compound	space group	system	method	remark	result
Si(110), with one H on each top Si atom	-	C atom (in C2H5; bonded to 2 H and C, and to Si of the surface) of reacted C2H4 (turned into C2H5 (with H from the slab, on Si)), coverage 0.80 per nm²	r²SCAN+rVV10	other products may be lower	d_C-H 1.09 angstrom; internuclear distance of the carbon-carbon bond 1.53 angstrom; C–Si bond length to the surface 1.90 angstrom; height relative to the topmost heavy atom of the surface before adsorption 1.7 angstrom
gas-phase dissociative electron attachment e⁻ + SiBr(NMe2) → Si(NMe2)⁻ + Br	-	-	ωB97M-V//ωB97X-D3(BJ)	not checked against measurements; a ground state's spin is unsure	0 K thermochemical threshold energy 3.77 eV
wurtzite zinc(II) oxide	P6_3mc	pair made of H at an interstitial site and substitutional Cu on the Zn site, charge 0, Cs symmetry, local vibrational mode: the 3rd highest of 4, a bend or wag of H across its bond to O	RPBE at r²SCAN's lattice	-	ν_harm 782 1/cm
amorphous In-Ga-Zn-O (In:Ga:Zn = 2:1:1)	-	O atom (bonded to 3 In and 1 Ga at 1.89 to 2.61 Å), pristine, quenched model 2	r2SCAN	such values missed their lab check; a learned potential made the glass; the sign means little, as η is near 1	¹⁷O quadrupolar coupling constant C_Q -2.76 MHz; quadrupolar asymmetry 0.95
SiF4(a) → SiF3(a) + F(a) on the Ir(211) facet	-	-	harmonic transition-state theory on RPBE//rev-vdW-DF2	-	log10 of the reverse reaction rate per site in s⁻¹ at unit coverages and 300 °C 3.9; log10 of the reactive sticking probability at 300 °C -12.7
amorphous In-Ga-Zn-O (In:Ga:Zn = 1:3:6)	-	O atom (bonded to 2 Ga and 1 Zn at 1.83 to 1.91 Å), pristine, quenched model 1	r2SCAN	such values missed their lab check; a learned potential made the glass	¹⁷O quadrupolar coupling constant C_Q 4.71 MHz; quadrupolar asymmetry 0.42
α-quartz silicon dioxide	-	oxygen divacancy, charge +1, spin 1/2, about C1 symmetry, nucleus: Si with 4 O at 1.61 to 1.62 Å, 3.07 Å from the atom with the most spin	PBEsol on HSE06 geometries	this charge is never the stable one; the isotropic part lacks core polarization	²⁹Si a_iso -26.7 MHz; axial component b of the ²⁹Si hyperfine tensor (A∥ = a + 2b) -1.87 MHz
glassy SiO_x at x = 1.5 (Si44O66 structural model)	-	reaction Si-Si + NH3 → Si-NH2 + H-Si of one molecule with one Si-Si bond, one site selected for a low-lying transition state, d(Si–Si) = 2.42 Å, attacked Si with 2 O and 2 Si neighbors, leaving Si with 2 O and 2 Si, ∠ at the latter = 101°, 105° and 125° from this bond	transition-state theory on r²SCAN+rVV10	not checked against measurements; the glass is a bond-switching model; other bonds change too; includes the molecule's move from another atom, where it may react more easily; the search may have missed a lower form; no tunnelling or back reaction	log₁₀(k0/s⁻¹) at 25 °C, with the zero-point term absorbed into the prefactor k0 14.0; log₁₀ of the elementary-step rate constant in s⁻¹ once the molecule has reached the bond, at 400 °C -2.1; log₁₀(k0/s⁻¹) at 400 °C, with the zero-point term absorbed into the prefactor k0 13.2; log₁₀ of the elementary-step rate constant in s⁻¹ once the molecule has reached the bond, at 900 °C 4.2; log₁₀(k0/s⁻¹) at 900 °C, with the zero-point term absorbed into the prefactor k0 13.0
bare (-111)-oriented monoclinic HfO2 surface	-	one impact of a neutral 15 eV Ar atom, incident along the normal, aimed at a point 0.1 Å from the highest atom, which is O, on a line that passes 0.10 Å from O at the top and 1.82 Å from Hf 0.9 Å below the top, slab at 0 K, at the moment of the greatest force on the projectile	PBEsol on r²SCAN geometries	not checked against measurements; one trajectory, not a mean	system potential energy measured from that of the unperturbed target and the free projectile 6.18 eV
[Y(C3H2O4)(H2O)5]+ in water	-	capped trigonal prismatic, singlet, ligand bound by 2 carboxyl O; ligand, in any protonation state: malonate	ωB97M-V/SMD//B3LYP-D4 with no outer waters	-	IAO charge on Y 1.50 e; intrinsic atomic orbital charge on the malonate ligand -1.41 e; mean IAO partial charge on the H₂O ligands 0.18 e; IAO charge on the most positive H 0.439 e
antipolar orthorhombic (Pbca) HfO2 with Al on 6.25% of the cation sites, compensating vacancies on 1.56% of the O sites and uncompensated vacancies on 1.56% of the O sites	-	stress-free, one quasi-random Hf30Al2O62 cell	LDA	not checked against measurements	shortest pseudocubic lattice parameter 4.938 angstrom; second-longest pseudocubic lattice parameter 4.968 angstrom; largest pseudocubic lattice parameter 5.143 angstrom
β-Si3N4(0001) with 6.0 NH2/nm² and 6.0 NH/nm²	-	loss peak (mostly the N-H stretch of hydrogen-bonded NH2 bonded to two Si) in the infrared difference spectrum (after less before, reacting groups only, field normal to the surface, 20 cm-1 line width) of the step N-MoF5* + N2H4 → N-MoF4(NHNH2)* + HF (earlier: MoF6 binds at N-H and loses F as HF; one surface proton had also moved), computational cell 1.5 nm² in area	r²SCAN+rVV10	such values missed their lab check in r2SCAN+rVV10; the product may have lower forms	ν̃_harm 3002 1/cm
asymmetric 30.0° tilt grain boundary about [0001], (1 -2 1 0)/(1 -1 0 0) in hcp Ru	-	-	r2SCAN	-	radius of the largest empty sphere, measured to the nearest nucleus 2.04 angstrom
post-reaction complex of the ligand exchange WBr5 + Si2H6 → WHBr4 + SiH3SiH2Br in the gas phase	-	in the doublet electronic state	r²SCAN-D4//ωB97X-D3(BJ)	not checked against measurements; strong spin-orbit coupling is left out	enthalpy minus the summed enthalpies of the isolated reactants, all at 298 K -16.6 kJ/mol
N on O's site in amorphous InGaZnO4 of low density (4.75 g/cm³)	-	at an O site originally bonded to Ga at 1.83 Å, Ga at 1.85 Å, Zn at 1.90 Å	HISS	a learned potential made the glass; not checked against measurements, and a related check on crystals missed; a single hole may be bound too weakly; one site in one model; includes a lasting rearrangement of the glass	U_eff 1.55 eV
Ga (single atom) / free-standing pristine 1L 1T-PtSe2	-	-	r²SCAN+rVV10	not checked against measurements	ΔE‡ for passage through the sheet from the most stable site 2.49 eV
CH2C(a) → CH2(a) + C(a), HfN(100), Hf/N termination	-	-	harmonic transition-state theory on r²SCAN+rVV10//rev-vdW-DF2	the same calculation in rev-vdW-DF2 missed its lab check on barriers; the program warned about an electronic state; the barrier may be too low, as DFT didn't follow the whole path	200 °C forward rate constant, log10(k/s⁻¹) -3.3; 300 °C forward rate constant, log10(k/s⁻¹) -0.5; 400 °C forward rate constant, log10(k/s⁻¹) 1.5; log10 of the reverse reaction rate per site in s⁻¹ at unit coverages and 300 °C 3.3
Mo/W(7 ML)/Mo heterostructure with all layers bcc (110)	-	ordered bottom → top, strained ≤0.4%, close-packed directions in parallel	r²SCAN + Landauer transport	this method missed its lab check on sharp joins of pure metals; an idealized interface	ASR (area-specific resistance) 0.482 fΩ m²; electron reflection coefficient R (mean) 35.7 %; Landauer conductance divided by cross-sectional area 0.7407 ×10¹⁵ S/m²
AlH3(N(CH3)3) adsorbed on Al/Rh-terminated RhAl(110)	-	-	RPBE//rev-vdW-DF2	the same calculation in rev-vdW-DF2 missed its lab check on binding energies	harmonic Gibbs free energy of adsorption at 10 Pa and 200 °C -0.93 eV; harmonic Gibbs free energy of adsorption at 10 Pa and 300 °C -0.67 eV; harmonic Gibbs free energy of adsorption at 10 Pa and 400 °C -0.41 eV
aqueous reaction in which a water molecule, assisted by H3PO4, cleaves the Si-F bond of Si(OH)3-F	-	microsolvated by 3 extra waters, 1 mol/L etchant, associative route	ωB97M-V/SMD//B3LYP-D4	this method missed its lab check	electronic part (gas phase) of the Gibbs activation barrier at 25 °C -14.9 kJ/mol; solvation part of ΔG_act (continuum model, T = 25 °C) 26.0 kJ/mol; zero-point correction to the Gibbs free energy barrier at 25 °C 7.3 kJ/mol; thermal enthalpy term in the activation free energy at 25 °C -4.8 kJ/mol; -TΔS term in the Gibbs free energy barrier at 25 °C 62.7 kJ/mol
AlN(10-10) surface with each top-layer Al capped by one NH2 and each top-layer N by one H	-	band of the rock of CH3 bonded to N (mixed with the antisymmetric N-C stretch of CH3 bonded to N; the 2nd highest in wavenumber of 3 such; 10 modes per cell) at the reacting site after the step N-H* + Hf(NMe2)4 → N-Hf(NMe2)3* + HNMe2, computational cell 0.9 nm² in area	r²SCAN+rVV10	not checked against measurements; noisy force constants; the product may have lower forms	surface-normal component of the infrared intensity per cell 6.6 km/mol
the reaction CH2OH* → CHOH* + H* on Sc/Si-terminated ScSi(010) (axes c < a < b)	-	-	harmonic transition-state theory on rev-vdW-DF2	this method missed its lab check on barriers	200 °C forward rate constant, log10(k/s⁻¹) -3.6; 300 °C forward rate constant, log10(k/s⁻¹) -0.8; 400 °C forward rate constant, log10(k/s⁻¹) 1.2; log10 of the reverse reaction rate per site in s⁻¹ at unit coverages and 300 °C 4.7
gaseous BFI2⁺	-	doublet, rearranged, cation of: fluorodiiodoborane	ωB97X-D3(BJ)	-	R_B–F 1.278 angstrom; minimum B-I distance 2.115 angstrom
Y (single atom) / free-standing 1L h-BN with tetravacancy (1 N + 3 adjacent atoms missing)	-	at its adsorption site	r²SCAN+rVV10	-	Bader charge of Y 2.23 e; Hirshfeld atomic spin moment, Y 0.03 μ_B; total spin magnetic moment 3 μ_B; minimum Y–N distance 2.29 angstrom; minimum Y–B distance 2.79 angstrom
amorphous indium-gallium oxide (3:1 In:Ga)	-	O atom (bonded to 4 In; 3.20 Å from the defect) at an O vacancy (charge 0; the missing O was bonded to 3 In and 1 Ga; nearest metals In at 1.9 Å, In at 2.2 Å, In at 2.5 Å, Ga at 3.1 Å and Ga at 3.5 Å)	HSE06 on r²SCAN geometries	such values missed their lab check; a learned potential made the glass; it may ionize in a larger cell; includes a lasting rearrangement of the glass	¹⁷O quadrupolar coupling constant C_Q -2.95 MHz
the gas-phase dissociative electron attachment e⁻ + ReO3(NH2) → ReO2(NH2)⁻ + O	-	-	ωB97M-V//ωB97X-D3(BJ)	not checked against measurements	0 K thermochemical threshold energy 3.97 eV
Al,W-codoped polar orthorhombic ZrO2 (Pca2₁) with 6.25% Al and 3.12% W on the cation sites	-	zero external stress, one Zr29Al2WO64 SQS supercell, one domain, index 1 for the long axis and 3 for the polar axis, pointing along P relative to fluorite	LDA	not checked against measurements	piezoelectric coefficient e33 -2.07 C/m²; piezoelectric coefficient e31 -1.89 C/m²; piezoelectric coefficient e32 -2.03 C/m²; piezoelectric coefficient e15 -0.29 C/m²; piezoelectric coefficient e24 0.90 C/m²
amorphous indium-gallium oxide (2:1 In:Ga)	-	In atom (bonded to 6 O at 2.08 to 2.35 Å) (the higher in coupling of 2 such), pristine, quenched model 2	LAK on r²SCAN geometries	such values missed their lab check, which had only other elements; a learned potential made the glass	quadrupole coupling constant C_Q of ¹¹⁵In 196 MHz
gas-phase dissociative ionization e⁻ + GaBr3(NCMe) → GaBr2(NCMe)⁺ + Br + 2 e⁻	-	NCMe: acetonitrile	B2GP-PLYP-D3(BJ)//ωB97X-D3(BJ)	not checked against measurements	0 K thermochemical threshold energy 9.97 eV
gaseous RuOCl3	-	name: trichlorooxoruthenium	ωB97X-D3(BJ)	-	lowest Hirshfeld spin population among the chlorine atoms 0.03; highest chlorine atomic spin population (Hirshfeld) 0.08
clean NiSi(010) surface (indexed in Pnma with b as the shortest axis)	-	surface Si atom (bonded to 4 Ni and Si, and to O of the adsorbate; 0.1 Å above the adsorbate-free surface's top heavy atom; one of 2 alike) beside reacted EtCOOH (split into C3H5O (on Ni and Si) and OH (on Si)), adsorbate coverage of 0.89 per nm²	RPBE ΔSCF on r²SCAN+rVV10 geometries	its lab check passed, but had no case like this; the thin slab distorts; the surface is metastable, as it has a lower form; other products may be lower	Si 2p3/2 core-level binding energy relative to EF (calibrated against one experimental peak) 99.79 eV; ΔEB(Si 2p3/2) relative to the substrate line 0.12 eV
SiO2 on (001) silicon	-	O vacancy (charge 0; 3.9 Å into the amorphous SiO2 from the interface; nearest its centre are Si at 1.2 Å, Si at 1.2 Å and O at 2.4 Å) in a stack	PBEsol on HSE06 geometries	atoms' shifts narrowly missed their lab check; one small model of the interface	defect-induced Si 2p core-level binding energy shift (initial-state approximation, single atom at 4.0 Å from the defect centre, higher-valued of 2 groups there) 0.08 eV